Relaxed structures from a DFT study of these cases:
- diethylzinc adsorbed on a full inhibitor layer of butanethiol (bound by BuSH + OH* → C4H9S* + H2O; 3.3 per nm²) on amorphous HfO2 with 6.7 OH per nm²
- the reaction O-H* + ZnEt2 → O-ZnEt* + C2H6 (ZnEt2 = diethylzinc) at a full inhibitor layer of butanethiol (bound by BuSH + OH* → C4H9S* + H2O; 3.3 per nm²) on amorphous HfO2 with 6.7 OH per nm²
- the reaction [C4H9S]* + ZnEt2 → Et* + [C4H9S]ZnEt (ZnEt2 = diethylzinc) at a full inhibitor layer of butanethiol (bound by BuSH + OH* → C4H9S* + H2O; 3.3 per nm²) on amorphous HfO2 with 6.7 OH per nm²
- diethylzinc adsorbed on a full inhibitor layer of butanethiol (bound by BuSH + OH* → C4H9S* + H2O; 3.3 per nm²), less one molecule per cell, on amorphous HfO2 with 6.7 OH per nm²
- the reaction O-H* + ZnEt2 → O-ZnEt* + C2H6 (ZnEt2 = diethylzinc) at a full inhibitor layer of butanethiol (bound by BuSH + OH* → C4H9S* + H2O; 3.3 per nm²), less one molecule per cell, on amorphous HfO2 with 6.7 OH per nm²
- the reaction [C4H9S]* + ZnEt2 → Et* + [C4H9S]ZnEt (ZnEt2 = diethylzinc) at a full inhibitor layer of butanethiol (bound by BuSH + OH* → C4H9S* + H2O; 3.3 per nm²), less one molecule per cell, on amorphous HfO2 with 6.7 OH per nm²

They can include metastable forms and reference structures, such as a clean host or a free molecule. Learned potentials proposed many of the starting structures, and made any amorphous part.

A slab (C20H56Hf28O59S4Zn), relaxed in r2SCAN+rVV10 with the first 49 atoms held:
168
Lattice="11.0452 0 0 -0.3012 10.8186 0 0 0 32.5" pbc="T T F"
H 3.936 6.808 6
O 4.147 7.473 6.655
H 0.503 1.544 7.021
H 2.618 3.776 7.005
O 1.034 0.885 7.479
O 1.971 3.436 7.627
H 6.892 8.544 7.691
O 1.544 9.102 7.869
O 9.528 8.735 8.066
Hf 3.057 7.979 8.209
H 4.377 10.627 8.22
O 2.018 6.307 8.3
O 4.565 9.685 8.312
O 6.901 8.257 8.61
Hf -0.088 9.996 8.559
O 10.165 4.413 8.75
Hf 2.333 1.742 8.914
O 4.261 1.958 8.916
Hf 1.026 4.792 8.981
H 6.879 6.044 8.958
O 9.872 0.572 9.287
O 6.962 5.309 9.578
O 7.571 2.533 9.751
Hf 8.725 8.243 9.782
O 1.72 0.124 9.932
Hf 5.617 9.168 10.042
O 1.548 3.061 10.13
Hf 8.717 4.309 10.109
O 3.958 7.954 10.117
Hf 5.618 2.347 10.356
O 9.403 6.454 10.389
O 10.53 9.066 10.431
O 5.564 0.263 10.567
Hf 8.797 1.012 10.78
O 7.66 9.826 10.836
O 0.983 5.385 10.872
O 5.046 4.194 10.951
O 6.887 7.56 10.973
O 9.74 2.813 11.216
Hf 6.206 5.764 11.69
O 1.466 8.172 11.661
Hf 0.733 10.249 11.7
Hf -0.152 6.857 11.828
Hf 0.517 3.438 11.92
O 7.726 4.499 11.956
O 4.279 2.079 12.061
O 6.846 1.814 12.203
Hf 3.387 7.977 12.179
O 5.192 9.052 12.168
O 9.974 0.19 12.258
O 1.01 1.5 12.362
O 4.183 6.151 12.365
O 10.276 5.038 12.605
O 2.804 10.186 12.589
Hf 5.144 0.317 12.681
Hf 7.373 8.702 12.744
Hf 4.036 3.963 12.805
O 9.397 8.117 12.807
O 2.044 4.114 13.167
O 6.8 6.869 13.409
O 6.676 10.443 13.531
Hf 7.4 3.175 13.588
O 5.789 4.368 13.608
O 0.432 9.907 13.721
O 0.392 6.848 13.911
Hf 10.776 1.072 13.995
O -0.039 3.151 14.226
O 8.846 1.781 14.302
O 3.026 8.075 14.269
O 3.801 2.777 14.547
O 4.433 0.15 14.637
Hf 10.266 5.132 14.589
Hf 10.129 8.604 14.749
Hf 2.236 10.087 14.744
O 8.271 4.733 14.833
O 7.882 8.694 14.928
O 6.473 1.879 14.992
H 4.844 7.062 15.025
O 1.559 1.207 15.084
Hf 1.915 3.337 15.096
Hf 7.884 0.224 15.165
O 3.273 5.236 15.298
Hf 7.487 6.635 15.298
Hf 1.876 6.827 15.41
O 9.582 10.523 15.357
O 9.517 6.826 15.617
O 0.809 5.017 15.831
O 5.399 6.765 15.767
O 0.92 8.601 15.829
Hf 4.694 1.714 15.97
O 5.539 3.55 16.811
H 6.5 3.61 16.77
O 3.069 3.048 16.916
Hf 4.411 5.281 16.916
O 2.912 6.826 17.248
S 3.088 10.544 17.193
H 8.388 3.533 17.298
S 6.763 0.499 17.436
H 10.76 2.712 17.373
H 1.274 0.79 17.468
H 2.763 3.019 17.832
S 7.008 6.223 17.783
H 5.496 9.167 17.917
H 2.817 7.426 17.994
H 0.747 9.109 18.002
H 9.321 5.73 18.053
C 1.92 0.238 18.153
H 0.108 4.214 18.223
H 7.241 9.191 18.191
C 10.831 3.179 18.365
C 8.357 3.802 18.365
C 6.313 9.736 18.364
H 9.992 10.774 18.446
C 8.424 5.313 18.517
H 7.403 3.445 18.759
C 0.872 9.882 18.763
H 2.268 0.921 18.934
H 0.563 2.652 18.923
H 9.585 8.369 19.02
C 9.495 3.082 19.086
H 9.222 2.029 19.202
H 5.414 3.132 19.305
C 10.539 10.3 19.271
S 3.769 4.906 19.372
H 8.451 5.581 19.575
H 0.76 6.662 19.615
H 1.458 9.45 19.58
H 4.865 0.638 19.781
C 9.742 9.118 19.804
H 3.945 9.821 19.822
C 6.088 9.939 19.855
H 10.948 0.243 20.052
H 9.594 3.491 20.098
C 4.911 3.674 20.108
H 8.764 9.427 20.174
C 4.716 10.474 20.243
H 6.236 8.961 20.332
H 6.864 10.602 20.257
H 6.51 5.05 20.495
H 4.289 2.959 20.65
H 10.269 8.623 20.62
H 2.181 2.05 20.741
C 0.845 6.347 20.664
Zn 1.601 4.549 20.793
H 7.289 2.657 20.939
C 5.916 4.316 21.049
H 2.73 7.394 21.018
H -0.176 6.362 21.063
C 1.724 7.335 21.444
H 10.796 2.106 21.532
C 1.846 2.744 21.523
H 1.32 8.355 21.462
C 6.826 3.286 21.709
H 5.378 4.881 21.818
C 4.539 10.572 21.751
H 3.873 0.188 22.011
H 8.538 4.595 21.981
H 5.618 0.374 22.2
C 0.601 2.181 22.217
H 2.674 2.778 22.244
H 4.597 9.584 22.214
H 6.216 2.613 22.321
H 1.844 7.032 22.488
H 0.763 1.181 22.635
C 7.906 3.926 22.571
H 0.28 2.824 23.041
H 8.555 3.175 23.025
H 7.464 4.519 23.375

A slab (C20H56Hf28O59S4Zn), relaxed in r2SCAN+rVV10 with the first 49 atoms held:
168
Lattice="11.0452 0 0 -0.3012 10.8186 0 0 0 32.5" pbc="T T F"
H 3.936 6.808 6
O 4.147 7.473 6.655
H 0.503 1.544 7.021
H 2.618 3.776 7.005
O 1.034 0.885 7.479
O 1.971 3.436 7.627
H 6.892 8.544 7.691
O 1.544 9.102 7.869
O 9.528 8.735 8.066
Hf 3.057 7.979 8.209
H 4.377 10.627 8.22
O 2.018 6.307 8.3
O 4.565 9.685 8.312
O 6.901 8.257 8.61
Hf -0.088 9.996 8.559
O 10.165 4.413 8.75
Hf 2.333 1.742 8.914
O 4.261 1.958 8.916
Hf 1.026 4.792 8.981
H 6.879 6.044 8.958
O 9.872 0.572 9.287
O 6.962 5.309 9.578
O 7.571 2.533 9.751
Hf 8.725 8.243 9.782
O 1.72 0.124 9.932
Hf 5.617 9.168 10.042
O 1.548 3.061 10.13
Hf 8.717 4.309 10.109
O 3.958 7.954 10.117
Hf 5.618 2.347 10.356
O 9.403 6.454 10.389
O 10.53 9.066 10.431
O 5.564 0.263 10.567
Hf 8.797 1.012 10.78
O 7.66 9.826 10.836
O 0.983 5.385 10.872
O 5.046 4.194 10.951
O 6.887 7.56 10.973
O 9.74 2.813 11.216
Hf 6.206 5.764 11.69
O 1.466 8.172 11.661
Hf 0.733 10.249 11.7
Hf -0.152 6.857 11.828
Hf 0.517 3.438 11.92
O 7.726 4.499 11.956
O 4.279 2.079 12.061
O 6.846 1.814 12.203
Hf 3.387 7.977 12.179
O 5.192 9.052 12.168
O 9.966 0.186 12.261
O 1.003 1.499 12.356
O 4.177 6.151 12.357
O 10.276 5.032 12.606
O 2.803 10.185 12.593
Hf 5.126 0.316 12.684
Hf 7.374 8.716 12.737
Hf 4.025 3.963 12.801
O 9.396 8.118 12.799
O 2.04 4.135 13.18
O 6.817 6.871 13.399
O 6.658 10.448 13.542
Hf 7.38 3.182 13.594
O 5.777 4.391 13.611
O 0.425 9.895 13.713
O 0.401 6.842 13.905
Hf 10.77 1.07 13.99
O -0.033 3.141 14.248
O 8.836 1.794 14.29
O 3.046 8.064 14.275
O 3.787 2.765 14.525
Hf 10.277 5.122 14.586
O 4.419 0.147 14.652
Hf 10.128 8.613 14.738
O 8.274 4.74 14.825
Hf 2.222 10.084 14.755
O 7.891 8.703 14.917
O 1.566 1.167 15.049
O 6.455 1.919 15.025
Hf 1.928 3.311 15.128
Hf 7.871 0.256 15.16
H 4.864 7.47 15.154
Hf 7.501 6.66 15.271
O 3.314 5.227 15.403
Hf 1.884 6.82 15.408
O 9.571 10.533 15.35
O 9.518 6.831 15.593
O 0.827 5.019 15.833
O 5.453 7.055 15.812
O 0.916 8.588 15.819
Hf 4.628 1.705 15.994
H 6.344 3.612 16.662
O 5.385 3.615 16.769
O 2.885 2.72 16.918
Hf 4.523 5.518 16.912
O 2.968 6.983 17.223
S 3.039 10.483 17.247
H 8.246 3.98 17.306
S 6.734 0.499 17.425
H 1.195 0.706 17.442
H 5.503 9.115 17.639
H 2.939 3.254 17.738
H 10.654 3.467 17.815
S 7.048 6.036 17.754
H 2.951 7.783 17.766
H 9.899 5.838 17.852
H 0.67 9.047 18.018
C 1.829 0.181 18.159
C 8.152 4.633 18.182
H 7.169 9.183 18.234
C 6.204 9.692 18.245
H 9.943 10.805 18.536
C 9.531 5.132 18.601
C 10.538 3.997 18.771
H 9.444 8.364 18.812
C 0.795 9.821 18.778
H 2.146 0.903 18.916
H 7.666 4.068 18.979
H 0.474 4.442 18.978
H 5.433 3.112 19.053
S 3.675 4.767 19.197
C 10.462 10.218 19.305
H 9.44 5.69 19.54
H 9.297 2.408 19.597
H 1.395 9.385 19.583
H 4.758 10.433 19.637
H 4.72 7.923 19.673
C 9.61 9.012 19.68
C 5.684 9.847 19.661
C 10.172 3.005 19.865
C 4.789 3.469 19.858
H -0.052 2.313 20.052
H 0.837 7.013 20.078
H 8.634 9.318 20.063
H 10.87 0.059 20.173
H 4.149 2.641 20.166
H 6.34 7.905 20.325
C 5.415 8.491 20.305
H 6.404 10.417 20.26
H 10.094 8.409 20.449
H 2.487 7.435 20.458
H 6.212 4.836 20.686
H 7.135 2.46 20.786
H 9.955 3.521 20.805
C 1.58 6.99 20.887
C 5.622 3.977 21.024
Zn 2.006 5.129 21.281
C 6.537 2.894 21.597
H 5.115 1.24 21.667
H 2.722 2.695 21.719
C 4.839 8.615 21.708
H 3.903 9.18 21.699
H 4.955 4.35 21.81
H 0.909 8.871 21.826
H 4.626 7.634 22.136
C 1.102 7.82 22.08
H 1.07 2.985 22.192
C 2.075 3.419 22.226
C 5.789 1.785 22.33
H 7.249 3.363 22.283
H 5.534 9.132 22.373
H 0.176 7.422 22.505
H 6.484 1.058 22.754
H 1.841 7.824 22.885
H 5.19 2.193 23.147
C 2.508 3.565 23.691
H 3.516 3.98 23.783
H 2.51 2.607 24.224
H 1.844 4.236 24.241

A slab (C20H56Hf28O59S4Zn), relaxed in r2SCAN+rVV10 with the first 49 atoms held:
168
Lattice="11.0452 0 0 -0.3012 10.8186 0 0 0 32.5" pbc="T T F"
H 3.936 6.808 6
O 4.147 7.473 6.655
H 0.503 1.544 7.021
H 2.618 3.776 7.005
O 1.034 0.885 7.479
O 1.971 3.436 7.627
H 6.892 8.544 7.691
O 1.544 9.102 7.869
O 9.528 8.735 8.066
Hf 3.057 7.979 8.209
H 4.377 10.627 8.22
O 2.018 6.307 8.3
O 4.565 9.685 8.312
O 6.901 8.257 8.61
Hf -0.088 9.996 8.559
O 10.165 4.413 8.75
Hf 2.333 1.742 8.914
O 4.261 1.958 8.916
Hf 1.026 4.792 8.981
H 6.879 6.044 8.958
O 9.872 0.572 9.287
O 6.962 5.309 9.578
O 7.571 2.533 9.751
Hf 8.725 8.243 9.782
O 1.72 0.124 9.932
Hf 5.617 9.168 10.042
O 1.548 3.061 10.13
Hf 8.717 4.309 10.109
O 3.958 7.954 10.117
Hf 5.618 2.347 10.356
O 9.403 6.454 10.389
O 10.53 9.066 10.431
O 5.564 0.263 10.567
Hf 8.797 1.012 10.78
O 7.66 9.826 10.836
O 0.983 5.385 10.872
O 5.046 4.194 10.951
O 6.887 7.56 10.973
O 9.74 2.813 11.216
Hf 6.206 5.764 11.69
O 1.466 8.172 11.661
Hf 0.733 10.249 11.7
Hf -0.152 6.857 11.828
Hf 0.517 3.438 11.92
O 7.726 4.499 11.956
O 4.279 2.079 12.061
O 6.846 1.814 12.203
Hf 3.387 7.977 12.179
O 5.192 9.052 12.168
O 9.979 0.191 12.256
O 1.014 1.501 12.365
O 4.182 6.151 12.363
O 10.278 5.038 12.605
O 2.805 10.186 12.589
Hf 5.142 0.315 12.679
Hf 7.374 8.698 12.744
Hf 4.037 3.964 12.808
O 9.398 8.119 12.807
O 2.044 4.112 13.167
O 6.802 6.866 13.41
O 6.676 10.44 13.524
Hf 7.402 3.175 13.586
O 5.79 4.368 13.613
O 0.436 9.908 13.723
O 0.389 6.853 13.912
Hf 10.779 1.074 13.994
O -0.037 3.152 14.23
O 8.848 1.784 14.296
O 3.026 8.08 14.268
O 4.433 0.153 14.636
O 3.801 2.779 14.555
Hf 10.269 5.133 14.589
Hf 2.238 10.087 14.747
O 8.275 4.733 14.826
Hf 10.133 8.605 14.754
O 7.883 8.692 14.931
O 6.476 1.882 14.996
O 1.561 1.207 15.098
Hf 1.915 3.34 15.099
H 4.849 7.087 15.053
Hf 7.886 0.22 15.153
O 3.273 5.242 15.286
Hf 7.491 6.629 15.299
O 9.582 10.525 15.343
Hf 1.877 6.831 15.407
O 9.518 6.824 15.621
O 0.811 5.021 15.832
O 5.406 6.77 15.786
O 0.92 8.609 15.839
Hf 4.697 1.712 15.973
O 5.532 3.53 16.831
H 6.491 3.603 16.764
O 3.069 3.082 16.931
Hf 4.408 5.272 16.912
H 8.481 3.498 17.219
O 2.909 6.835 17.227
S 3.117 10.518 17.201
H 10.835 2.641 17.343
S 6.745 0.442 17.405
H 1.152 0.406 17.507
H 2.739 3.008 17.836
S 7.014 6.135 17.773
H 5.457 9.094 17.754
H 2.847 7.437 17.975
H 9.838 10.718 17.996
C 1.929 0.061 18.19
H 0.121 4.157 18.193
H 9.299 5.662 18.236
H 7.163 9.129 18.215
C 10.875 3.114 18.334
C 8.389 3.688 18.299
H 1.067 8.818 18.295
H 9.577 8.997 18.268
C 6.219 9.667 18.285
H 7.443 3.245 18.618
C 8.372 5.186 18.565
C 9.719 9.96 18.773
H 2.175 0.877 18.874
H 0.613 2.613 18.907
C 9.529 2.976 19.03
C 1.188 9.659 18.984
H 9.276 1.916 19.121
H 8.803 10.188 19.319
S 3.785 5.088 19.374
H 5.96 4.103 19.553
H 8.277 5.37 19.639
H 0.815 6.721 19.721
H 1.975 9.395 19.699
C -0.131 9.898 19.714
C 5.809 9.903 19.73
H 4.817 10.368 19.733
H 5.249 7.834 20.015
H 7.778 7.894 20.008
H 9.6 3.367 20.052
H 4.72 3.021 20.185
C 5.066 4.056 20.175
H 6.495 10.623 20.191
H 0.238 0.006 20.294
H 10.757 9.092 20.435
H 2.28 2.088 20.547
C 5.798 8.615 20.555
C 0.832 6.336 20.749
Zn 1.627 4.549 20.789
C 7.197 8.12 20.904
H 10.836 6.33 21.09
H 6.607 1.985 21.165
H 2.708 7.316 21.294
C 1.988 2.719 21.397
H 10.968 2.005 21.537
H 5.497 5.641 21.544
H 7.159 7.21 21.506
H 5.239 8.798 21.478
H 7.744 8.872 21.477
H 7.516 4.263 21.562
C 5.384 4.554 21.577
C 1.673 7.257 21.645
H 1.289 8.282 21.695
H 2.874 2.739 22.044
C 6.654 3.924 22.149
C 0.824 2.072 22.154
C 6.633 2.401 22.175
H 4.534 4.35 22.237
H 1.051 1.058 22.5
H 5.753 2.028 22.706
H 7.519 2.001 22.671
H 1.71 6.891 22.676
H 0.553 2.658 23.036
H 6.808 4.31 23.161

A slab (C16H46Hf28O59S4), relaxed in r2SCAN+rVV10 with the first 49 atoms held:
153
Lattice="11.0452 0 0 -0.3012 10.8186 0 0 0 30" pbc="T T F"
H 3.936 6.808 6
O 4.147 7.473 6.655
H 0.503 1.544 7.021
H 2.618 3.776 7.005
O 1.034 0.885 7.479
O 1.971 3.436 7.627
H 6.892 8.544 7.691
O 1.544 9.102 7.87
O 9.528 8.735 8.066
Hf 3.057 7.979 8.209
H 4.377 10.627 8.22
O 2.018 6.307 8.3
O 4.565 9.685 8.312
O 6.901 8.257 8.61
Hf -0.088 9.996 8.559
O 10.165 4.413 8.75
Hf 2.333 1.742 8.914
O 4.261 1.958 8.916
Hf 1.026 4.792 8.981
H 6.879 6.044 8.958
O 9.872 0.572 9.287
O 6.962 5.309 9.578
O 7.571 2.533 9.751
Hf 8.725 8.243 9.782
O 1.72 0.124 9.932
Hf 5.617 9.168 10.042
O 1.548 3.061 10.13
Hf 8.717 4.309 10.109
O 3.958 7.954 10.117
Hf 5.618 2.347 10.356
O 9.403 6.454 10.389
O 10.53 9.066 10.431
O 5.564 0.263 10.567
Hf 8.797 1.012 10.78
O 7.66 9.826 10.836
O 0.983 5.385 10.872
O 5.046 4.194 10.951
O 6.887 7.56 10.973
O 9.74 2.813 11.216
Hf 6.206 5.764 11.69
O 1.466 8.172 11.661
Hf 0.733 10.249 11.7
Hf -0.152 6.857 11.828
Hf 0.517 3.438 11.92
O 7.726 4.499 11.956
O 4.279 2.079 12.061
O 6.846 1.814 12.203
Hf 3.387 7.977 12.179
O 5.192 9.052 12.168
O 9.965 0.188 12.262
O 1.004 1.499 12.357
O 4.176 6.149 12.36
O 10.279 5.031 12.606
O 2.802 10.183 12.591
Hf 5.134 0.316 12.68
Hf 7.375 8.715 12.737
Hf 4.022 3.961 12.799
O 9.395 8.115 12.797
O 2.04 4.134 13.188
O 6.814 6.874 13.396
O 6.658 10.448 13.547
Hf 7.378 3.185 13.6
O 5.773 4.39 13.611
O 0.423 9.895 13.71
O 0.395 6.848 13.905
Hf 10.773 1.07 13.992
O 8.837 1.795 14.29
O -0.03 3.14 14.254
O 3.043 8.059 14.264
O 3.79 2.778 14.538
O 4.419 0.165 14.639
Hf 10.28 5.124 14.588
Hf 10.13 8.608 14.739
Hf 2.227 10.087 14.739
O 8.279 4.741 14.82
O 7.9 8.701 14.912
O 6.46 1.928 15.048
O 1.57 1.16 15.054
Hf 1.925 3.312 15.145
H 4.875 7.419 15.117
Hf 7.877 0.257 15.163
Hf 7.509 6.657 15.268
Hf 1.885 6.826 15.41
O 9.574 10.534 15.355
O 3.293 5.205 15.451
O 9.525 6.829 15.612
O 0.822 5.028 15.84
O 5.461 7.025 15.789
O 0.914 8.594 15.818
Hf 4.631 1.713 15.994
O 5.352 3.616 16.845
H 6.317 3.616 16.846
O 2.862 2.675 16.937
Hf 4.512 5.531 16.939
H 10.556 2.519 17.227
H 8.198 3.4 17.235
O 3.013 7.079 17.167
S 3.114 10.418 17.206
S 6.759 0.485 17.43
H 1.217 0.484 17.489
H 3.101 7.958 17.569
H 2.919 3.28 17.709
S 7.049 6.193 17.769
H 5.565 9.119 17.879
H 9.302 5.506 18.036
H 7.327 9.151 17.996
H -0.027 3.965 18.14
H 0.954 8.8 18.084
C 1.916 0.01 18.179
C 10.659 2.939 18.237
C 8.208 3.646 18.307
C 6.414 9.675 18.281
C 8.374 5.145 18.486
H 10.037 10.3 18.505
H 0.392 2.369 18.746
H 7.247 3.335 18.725
C 0.996 9.599 18.825
H 2.211 0.756 18.92
H 9.872 7.86 18.944
H 9.017 1.804 19.037
C 9.331 2.851 18.976
S 3.462 4.931 19.149
H 4.903 2.976 19.202
C 10.619 9.854 19.322
H 8.406 5.395 19.55
H 1.625 9.245 19.65
C 9.951 8.562 19.779
C 6.324 9.791 19.793
H 5.176 0.557 19.942
H 4.181 9.77 19.907
H 9.453 3.201 20.007
C 4.458 3.623 19.963
H 10.624 10.589 20.135
H 8.946 8.736 20.165
H 6.462 8.779 20.195
H 7.161 10.394 20.166
H 6.197 4.838 20.278
C 5.01 10.355 20.317
H 3.759 3.018 20.546
H 10.533 8.074 20.565
H 6.788 2.435 20.791
C 5.54 4.191 20.869
C 6.355 3.097 21.551
H 5.078 4.837 21.623
C 4.955 10.342 21.838
H 8.142 4.288 21.859
H 5.685 2.47 22.149
H 5.006 9.319 22.219
H 4.032 10.791 22.211
H 6.094 0.078 22.267
C 7.459 3.658 22.436
H 8.05 2.864 22.896
H 7.045 4.275 23.237

A slab (C20H56Hf28O59S4Zn), relaxed in r2SCAN+rVV10 with the first 49 atoms held:
168
Lattice="11.0452 0 0 -0.3012 10.8186 0 0 0 32.5" pbc="T T F"
H 3.936 6.808 6
O 4.147 7.473 6.655
H 0.503 1.544 7.021
H 2.618 3.776 7.005
O 1.034 0.885 7.479
O 1.971 3.436 7.627
H 6.892 8.544 7.691
O 1.544 9.102 7.869
O 9.528 8.735 8.066
Hf 3.057 7.979 8.209
H 4.377 10.627 8.22
O 2.018 6.307 8.3
O 4.565 9.685 8.312
O 6.901 8.257 8.61
Hf -0.088 9.996 8.559
O 10.165 4.413 8.75
Hf 2.333 1.742 8.914
O 4.261 1.958 8.916
Hf 1.026 4.792 8.981
H 6.879 6.044 8.958
O 9.872 0.572 9.287
O 6.962 5.309 9.578
O 7.571 2.533 9.751
Hf 8.725 8.243 9.782
O 1.72 0.124 9.932
Hf 5.617 9.168 10.042
O 1.548 3.061 10.13
Hf 8.717 4.309 10.109
O 3.958 7.954 10.117
Hf 5.618 2.347 10.356
O 9.403 6.454 10.389
O 10.53 9.066 10.431
O 5.564 0.263 10.567
Hf 8.797 1.012 10.78
O 7.66 9.826 10.836
O 0.983 5.385 10.872
O 5.046 4.194 10.951
O 6.887 7.56 10.973
O 9.74 2.813 11.216
Hf 6.206 5.764 11.69
O 1.466 8.172 11.661
Hf 0.733 10.249 11.7
Hf -0.152 6.857 11.828
Hf 0.517 3.438 11.92
O 7.726 4.499 11.956
O 4.279 2.079 12.061
O 6.846 1.814 12.203
Hf 3.387 7.977 12.179
O 5.192 9.052 12.168
O 9.97 0.185 12.26
O 1.005 1.493 12.353
O 4.201 6.16 12.373
O 10.28 5.044 12.616
O 2.808 10.186 12.596
Hf 5.136 0.316 12.687
Hf 7.383 8.704 12.741
Hf 4.047 3.97 12.809
O 9.407 8.121 12.811
O 2.051 4.088 13.124
O 6.84 6.857 13.396
O 6.677 10.441 13.526
Hf 7.412 3.175 13.58
O 5.802 4.369 13.616
O 0.44 9.905 13.723
O 0.391 6.854 13.938
Hf 10.78 1.067 13.988
O -0.037 3.155 14.213
O 8.853 1.784 14.295
O 3.014 8.077 14.276
O 3.818 2.756 14.529
Hf 10.283 5.15 14.604
O 4.439 0.122 14.661
O 8.282 4.731 14.849
Hf 10.143 8.594 14.758
Hf 2.238 10.075 14.758
H 4.868 6.908 14.851
O 7.881 8.682 14.931
O 6.47 1.879 14.98
Hf 1.914 3.343 15.044
O 1.574 1.214 15.053
O 3.263 5.212 15.139
Hf 7.891 0.231 15.151
Hf 7.483 6.62 15.287
O 9.584 10.519 15.348
Hf 1.914 6.838 15.48
O 5.386 6.67 15.639
O 9.514 6.826 15.648
O 0.935 8.627 15.849
O 0.823 5 15.854
Hf 4.691 1.712 15.96
H 6.521 3.551 16.775
Hf 4.357 5.216 16.796
O 3.083 3.126 16.853
O 5.567 3.484 16.882
O 2.994 6.756 17.227
H 1.208 1.024 17.259
S 2.988 10.653 17.29
S 6.783 0.483 17.414
H 7.156 9.013 17.653
H 2.808 3.093 17.782
S 6.818 6.22 17.781
C 1.69 0.388 18.003
H 5.447 9.233 18.038
H 8.982 5.243 18.086
H 0.779 10.304 18.093
H 0.787 7.965 18.224
C 6.448 9.641 18.196
H 10.097 7.886 18.419
H 7.717 4.152 18.664
C 8.053 5.194 18.661
H 0.041 6.502 18.874
C -0.001 7.595 18.883
Zn 3.326 7.228 19.04
H 0.009 2.273 19.18
C 1.811 1.094 19.338
H 2.474 1.962 19.265
S 3.559 4.785 19.29
H 8.936 9.679 19.441
H 8.532 0.451 19.643
H 4.716 2.123 19.699
H 5.873 4.35 19.727
C 6.8 9.669 19.671
H 10.822 0.689 19.886
C 0.456 1.546 19.87
H 8.667 6.712 20.044
H 6.748 8.633 20.026
C 8.172 10.236 19.997
H 2.282 0.432 20.067
C 8.284 5.687 20.082
H 6.036 10.227 20.218
C 4.96 4.169 20.292
H 10.207 4.743 20.319
C 0.141 8.156 20.29
H 0.227 9.245 20.275
H 3.858 10.159 20.335
C 4.846 2.691 20.627
H 7.328 5.739 20.613
H 6.944 2.218 20.68
C 3.824 8.016 20.738
H 8.853 3.765 20.846
C 9.248 4.788 20.848
H 1.031 7.765 20.788
H 4.9 7.81 20.783
H 10.327 7.911 20.914
C 3.546 9.463 21.116
H 3.95 2.518 21.233
H 4.994 4.782 21.194
C 0.567 2.146 21.265
H 1.179 3.052 21.251
H 2.479 9.625 21.283
C 6.081 2.159 21.354
H 3.372 7.339 21.472
C 8.463 10.18 21.491
H 5.925 1.094 21.551
H 10.633 2.407 21.67
H 9.457 10.565 21.729
H 8.406 9.154 21.865
H 1.035 1.438 21.954
H 4.061 9.749 22.042
H 7.734 10.773 22.049
C 9.472 5.249 22.282
H 9.911 6.248 22.311
H 6.649 3.919 22.505
C 6.393 2.87 22.664
H 10.145 4.577 22.816
H 8.53 5.286 22.834
H 7.239 2.405 23.174
H 5.535 2.838 23.341
